- NiPt2InTe2 in P63/mmc: r²SCAN (remark: the magnetic order is undecided) net magnetization 0.08 Bohr magnetons per atom
- CsHfW2Si6N12 in P-62m: r²SCAN theoretical density 5.91 g cm⁻³, energy relative to competing phases 34 meV/atom, cohesive energy 6.07 eV per atom, total density of states (TDOS) at EF 0.14 per eV per atom
- monoclinic Pb4Ca3S7 in C2/m: r2SCAN+rVV10 theoretical density 5.59 g cm⁻³, energy relative to competing phases 20 meV/atom, cohesive energy 4.32 eV per atom
- chalcopyrite MgGeP2 (102) surface: r²SCAN surface formation energy 0.84 J m-2
- trigonal BiSiBO5 (2-1-11) surface in P31: r²SCAN (remark: may be polar) surface formation energy 1.00 J m-2
- RbLiSn2 in C2/c: r2SCAN+rVV10 mean atomic volume 33.4 A^3/atom
- orthorhombic AlMg2LiO4 in Cmmm: r²SCAN mean atomic volume 8.7 A^3/atom
- α-PbO2-type GeO2 (021) surface in Pbcn: r²SCAN surface formation energy 1.29 J m-2
- monoclinic Rh3CsO6 in C2/m: r²SCAN formation energy -1.10 eV per atom
- cubic Pd6NaO8 in Pm-3: r²SCAN mean atomic volume 11.8 A^3/atom
- rhombohedral WO3 in R3c: r2SCAN+U formation energy -2.19 eV per atom; vs expt.: WO3 (monoclinic, P21/c): formation enthalpy = -842.7 kJ/mol (298 K)
- rhombohedral Sr8Ba3Rb2Te12 in R-3m: vdW-DF-cx theoretical density 4.82 g cm⁻³, energy relative to competing phases 44 meV/atom
- tetragonal AlPt5Si (111) surface in P4/mmm: r²SCAN surface formation energy 1.90 J m-2
- hexagonal ordered CaMg0.5Hg1.5O3 in P63/mcm: r²SCAN average surface energy γ_avg of the Wulff particle 0.70 J m-2, Wulff shape flatness 1, crystal elongation from the Wulff construction 3, Wulff crystal sphericity 0.81, energy of formation of a 5 nm nanocrystal -1.726 eV per atom
- cubic Al5Sc3O12 in Ia-3d: r²SCAN theoretical density 3.86 g cm⁻³, energy relative to competing phases 27 meV/atom, cohesive energy 6.69 eV per atom
- cubic YB3F12 in Fm-3c: r²SCAN net magnetization 0.00 Bohr magnetons per atom
- cubic CaO2 in Pa-3: r2SCAN+rVV10 theoretical density 3.05 g cm⁻³, energy relative to competing phases 76 meV/atom, cohesive energy 4.79 eV per atom; vs expt.: CaO2 (I4/mmm): density = 3.23 g/cm³
- triclinic Cr2AgF7 (10-1) surface in P-1: r²SCAN surface formation energy 0.83 J m-2
- triclinic SiO2 in P-1: r2SCAN+rVV10 theoretical density 1.98 g cm⁻³, energy relative to competing phases 45 meV/atom, cohesive energy 6.51 eV per atom; vs expt.: SiO2 (hexagonal quartz-like): density = 2.65 g/cm³; SiO2 (phase not stated): cohesive energy = 6.43 eV per atom (heats of formation)
- monoclinic Sc3SbSe6 in C2/m, neutral vacant Sb site (Va_Sb): r2SCAN+rVV10 net moment change per monovacancy (ΔM_vac) 0.00 Bohr magnetons
- Sc3ON2 in Immm, (001) surface: RPBE RPBE-calculated oxygen adsorption energy ΔE_O* -0.53 eV
- monoclinic Au4Pt12Pd4Nb7 (001) surface in C2/m: r²SCAN surface formation energy 1.11 J m-2
- monoclinic Sn5Ni4CoZr3Sc2 (110) surface in C2: r²SCAN surface formation energy 1.80 J m-2
- monoclinic Zr4O6(OH)4·H2O in Cc: DD-r2SCANH with spin-orbit coupling DD-r²SCANH Eg(min. direct) − Eg(fundamental) 0.00 eV
- trigonal BiSr4LiTe3 (10-15) surface in P-3m1: r2SCAN+rVV10 surface formation energy 0.51 J m-2
- ErCo3Si2 in P63/mmc: r²SCAN modulus of rigidity 119 GPa, Young modulus 295 GPa
- Ca2PtCuAs2 in P-6m2, (10-13) surface: r²SCAN surface formation energy 0.97 J m-2
- YNi4Ge in Cccm: r²SCAN net magnetization 0.00 Bohr magnetons per atom
- Cr2VBO6 in Pnma, (111) surface: r²SCAN surface formation energy 1.73 J m-2
- trigonal CdP2O6N2H6 in P-3: r2SCAN+D4 mean atomic volume 9.2 A^3/atom
- cubic PtGeSe (100) surface in P213: r²SCAN surface formation energy 1.05 J m-2
- orthorhombic Ca3Ge4 in Immm: r²SCAN surface energy γ of the lowest-energy face in its most stable termination 0.33 J m-2, Φ (lowest-energy face, lowest-energy termination) 2.00 eV